Simulation summary

AsNbS [Immm]; HISS (remark: doubtful: it relaxed to a cell whose proportions differ from the given one's by over 8%); volume: 17.3 Å³/atom
intermetallic ZrRuFePb [F-43m], on the lattice of ZrRuFeSn; r2SCAN+rVV10; density of states within about 0.2 eV of the Fermi level: 0.182 states/eV per atom; mean Fermi velocity: 1.783 10⁵ m/s; largest spin moment on one atom: 0.000 μB
Pt2CuAl [Pmmm]; r2SCAN+rVV10 (remark: doubtful: it includes the strain energy of another functional's geometry); formation energy: -0.74 eV/atom
barium titanium sulfide (Ba3Ti2S7) [I4/mmm], at 0.5 GPa; HISS (remark: doubtful); calculated band gap: 0.94 eV
Y4Ti4Ga3Ge [I4mm]; PET-OMat-S (machine-learned potential); formation energy: -0.50 eV/atom
Ag2I4Te [I4/m], -1.6% biaxial strain in the (100) plane; r2SCAN; energy relative to the unstrained cell: 1.771 meV/atom; mean in-plane stress, positive in tension: -0.484 GPa
RbK2P [Fm-3m]; r2SCAN+D3(BJ); mean electron effective mass: 0.21 m_e
B2Cl3I3 [Pm], at 3 GPa; HSE06+D3; calculated band gap: 3.63 eV
hafnium tin sulfide (Hf2Sn3S10) [P-3m1], +5.4% shear strain between [11-20] and [0001]; r2SCAN+D3(BJ); mean distance to the nearest neighbour: 2.551 Å; shortest distance from Sn to its first shell of neighbours: 2.557 Å; longest distance from Sn to its first shell of neighbours: 2.573 Å
intermetallic Pt2CuGa [P4/mmm]; HSE06; calculated band gap: 0.00 eV
AgCdCuGeS3Se [P1]; HSE06; mean distance from Cu to its 4 nearest neighbours: 2.358 Å
calcium lead antimonide (Ca2PbSb2) [Immm]; HISS; volume: 30.4 Å³/atom